DFT results

[r²SCAN-D4/SMD//B3LYP-D4] B(OH)2-OSi(OH)3 + HF reaction in water (B–O cleavage, borosilicate glass cluster model), associative alternative to the lowest reaction path identified, at 1 M etchant with 6 more explicit waters (remark: this method missed its lab check): Gibbs free energy barrier at 25 °C (largest rise from the reactants or any preceding minimum) = 36.1 kJ/mol
[HSE06] m-zirconia, Nb-Sr pair (NbZr–SrZr), most stable geometry for each charge state (remark: the pair may not be bound; the supercell may bias an open shell's anisotropy; it may have changed its form; not checked against measurements): change in defect formation energy at -2% biaxial strain in the (001) plane for charge state -3, with the Fermi level at the VBM = 787 meV
[r²SCAN+rVV10] Ta(NtBu)(NEt2)3 adsorbed on Si(100)-(2×1), with one F on each dimer atom, coverage 0.42 per nm², intact (remark: at best metastable, as a reacted form is lower in r2SCAN+rVV10): net QTAIM charge of the adsorbate = 0.17 e, change in vacuum level on adsorption = -1.05 eV
[LC-ωPBE] an As dangling bond (backed by one As, one Ga and one In) near the interface of Al2O3 on As-terminated In0.5Ga0.5As(001), 1.4 Å into the In0.5Ga0.5As from interface 2, the lower As-terminated (001) face of In0.5Ga0.5As against Al2O3, total charge 0, reaction: among the atoms of As• + H2S, a step that forms As-S (remark: one path at one site in one model; the start was held apart, and is no minimum; not checked against measurements): energy of the reaction-path starting point relative to the neutral dangling bond and H2S at infinite separation = -0.17 eV
[rev-vdW-DF2] surface-bound AlH(CH3)2Cl on aluminum-terminated Ni2Al3(10-11): net atoms-in-molecules (AIM) charge of the adsorbate = -0.92 e, change in work function due to adsorption of one adsorbate per 1.21 nm² = 0.11 eV, highest harmonic wavenumber of the adsorbate = 3002 1/cm
[r2SCAN] amorphous indium zinc oxide with an atomic In:Zn ratio of 5:1, O atom (bonded to 4 In; 3.35 Å from the defect) at interstitial H (charge -1; as a hydroxyl; nearest metals Zn at 2.5 Å, In at 2.6 Å, In at 2.9 Å, In at 2.9 Å and In at 3.0 Å) (remark: such values missed their lab check; a learned potential made the glass; it may ionize in a larger cell; metals trap two of the electrons, and in HSE06 such forms are almost never as stable as charge +1): ¹⁷O C_Q = -1.77 MHz, asymmetry parameter of the nuclear quadrupole interaction = 0.80
[PBEsol] W incorporated on the Si sublattice where Si-terminated CoSi2(111) meets Ta-terminated WC-type TaN(0001) in a coincidence lattice, Γ = 1/0.86 atoms/nm², 7:12 interface supercell, twisted by 10.9°, TaN lattice strained -2.2% and -2.2% (remark: the same calculation in r2SCAN missed its lab check; an idealized interface, with no sites tried inside the TaN; may depend strongly on the coverage; the conductor would break within itself first): Rice-Wang change in work of separation per solute atom, solute on the CoSi2 fracture surface (negative if embrittling) = 0.02 eV
[RPBE] silver (Fm-3m, No. 225), sheared along [110] on (001), cell otherwise free to relax (remark: not checked against measurements; in r2SCAN an instability sets in before the peak): γ_eng at τ_peak = 21 %